Computed values

Compound & Theory & Result \\
\hline
Al$_{0.0625}$Ga$_{0.9375}$As$_{0.5}$Sb$_{0.5}$/In$_{x}$Al$_{1-x}$As (x = 0.875) interface on a (001) InP substrate & HSE06 with spin–orbit coupling & electron barrier from the first layer into the second -0.539 eV; hole barrier from the first layer into the second 0.315 eV; computed first layer's gap 0.824 eV; computed second layer's gap 0.600 eV \\
GaAs$_{1-x}$Sb$_{x}$ (x = 0.25)/In$_{x}$Ga$_{1-x}$As (x = 0.75) interface on a (001) In$_{0.375}$Al$_{0.625}$As substrate & HSE06 with spin–orbit coupling & electron barrier from the first layer into the second -0.429 eV; hole barrier from the first layer into the second 0.148 eV; computed first layer's gap 0.742 eV; computed second layer's gap 0.460 eV \\
Zn$_{x}$Cd$_{1-x}$Se (x = 0.3125)/Zn$_{0.25}$Cd$_{0.4375}$Mg$_{0.3125}$Se interface on a (001) InP substrate & HSE06 with spin–orbit coupling & electron barrier from the first layer into the second 0.310 eV; hole barrier from the first layer into the second 0.263 eV; computed first layer's gap 1.56 eV; computed second layer's gap 2.13 eV \\
ZnS$_{1-x}$Te$_{x}$ (x = 0.4375)/ZnS$_{1-x}$Se$_{x}$ (x = 0.6875) interface on a (001) ZnS$_{0.5625}$Se$_{0.4375}$ substrate & HSE06 with spin–orbit coupling & electron barrier from the first layer into the second -0.302 eV; hole barrier from the first layer into the second 0.869 eV; computed first layer's gap 1.99 eV; computed second layer's gap 2.56 eV \\
Si$_{1-x}$Ge$_{x}$ (x = 0.84375)/Si$_{1-x}$Ge$_{x}$ (x = 0.46875) interface on a (001) Si$_{0.25}$Ge$_{0.75}$ substrate & HSE06 with spin–orbit coupling & electron barrier from the first layer into the second -0.361 eV; hole barrier from the first layer into the second 0.269 eV; computed first layer's gap 0.899 eV; computed second layer's gap 0.807 eV \\
Ge/Si0.125Ge0.875 on Si0.25Ge0.75(001) & HSE06 with spin–orbit coupling & electron barrier from the first layer into the second 0.0247 eV; hole barrier from the first layer into the second 0.128 eV; computed first layer's gap 0.704 eV; computed second layer's gap 0.856 eV \\
In0.125Al0.6875Ga0.1875N/In0.25Ga0.75N on GaN(10−10) & HSE06 with spin–orbit coupling & electron barrier from the first layer into the second -0.876 eV; computed second layer's gap 2.43 eV \\
GaSb/In0.6875Al0.3125As0.9375Sb0.0625 on In0.875Al0.125As(001) & HSE06 with spin–orbit coupling & electron barrier from the first layer into the second -0.581 eV; hole barrier from the first layer into the second 0.686 eV; computed first layer's gap 0.655 eV; computed second layer's gap 0.760 eV \\
In$_{0.1875}$Ga$_{0.8125}$As$_{0.25}$Sb$_{0.75}$/AlAs$_{1-x}$Sb$_{x}$ (x = 0.5) interface on a (001) GaSb substrate & HSE06 with spin–orbit coupling & electron barrier from the first layer into the second 0.475 eV; hole barrier from the first layer into the second 0.532 eV; computed first layer's gap 0.313 eV; computed second layer's gap 1.32 eV \\
In0.375Ga0.625As0.3125P0.6875/AlAs0.3125P0.6875 on GaAs(001) & HSE06 with spin–orbit coupling & electron barrier from the first layer into the second -0.237 eV; hole barrier from the first layer into the second 0.506 eV; computed first layer's gap 1.61 eV; computed second layer's gap 1.88 eV \\
β-Al0.25Ga1.75O3/β-Al1.5Ga0.5O3 on β-Al0.75Ga1.25O3(010) & a dielectric-dependent hybrid with spin–orbit coupling & electron barrier from the first layer into the second 1.27 eV; computed first layer's gap 5.42 eV; computed second layer's gap 6.86 eV \\
Si$_{0.5}$Ge$_{0.4375}$Sn$_{0.0625}$/Si interface on a (001) Si substrate & HSE06 with spin–orbit coupling & electron barrier from the first layer into the second -0.131 eV; hole barrier from the first layer into the second 0.658 eV; computed first layer's gap 0.596 eV; computed second layer's gap 1.12 eV \\